First-principles data

formula  space group  case  functional  remark  m$_e$* [m₀]
NiO  R-3m  -  PBEsol+U  -  1.13
CsIBr  Cm  -  HISS  doubtful  0.55
orthorhombic-I ZrO$_2$  Pbca  +1.6% biaxial strain in the (001) plane  PBEsol  -  1.29
BiSe$_2$  C2/m  -3.6% uniaxial strain along [010], other dimensions held  rev-vdW-DF2  -  0.21